First-principles data

r²SCAN gives Ge5O(AsO4)6 (space group R-3) a theoretical density of 3.97 g/cm³, an E_compound − E_competing phases of 15 meV per atom and a cohesive energy of the solid of 4.45 eV/atom.
r2SCAN+rVV10 predicts that Ac2GaN3 (space group C2/c) has a bulk modulus B_0 of 126 GPa.
r²SCAN gives the (10-11) kappa-phase Hf9Mo4P surface a work function of 3.85 eV.
r2SCAN+rVV10 gives Gd3 Ir1 (space group Pnma) an average volume per atom of 27.4 Å³/atom.